Calculated properties

compound, symmetry, method, result
C₂₄H₂₆Cr, P-1, r2SCAN+rVV10, electron occupation of the 3d subshell per chromium atom 4.7; occupied Cr 3d band center relative to the valence band maximum -2.43 eV; electron occupation of the 2p subshell per carbon atom 3.1; occupied C 2p band center relative to the valence band maximum -7.08 eV; electron occupation of the 1s subshell per hydrogen atom 0.6; occupied H 1s band center relative to the valence band maximum -7.07 eV
Na₃Sr(BO₃)₂, P-3m1, DFT-HSE06, largest absolute integrated magnetization in any O atomic sphere 0.12 μB
BaZnBiF, P4/nmm, r2SCAN+rVV10, imaginary part of the interband dielectric function at 0.5 eV 0.04; imaginary part of the interband dielectric function at 0.75 eV 0.03; imaginary part of the interband dielectric function at 1 eV 0.11; imaginary part of the interband dielectric function at 1.25 eV 0.19; imaginary part of the interband dielectric function at 1.5 eV 0.50; imaginary part of the interband dielectric function at 2 eV 3.1
WMnFe, R-3m, DFT-r2SCAN, d ln μ/d ln V of the magnetic moment μ 2.41; bulk modulus of elasticity 202 GPa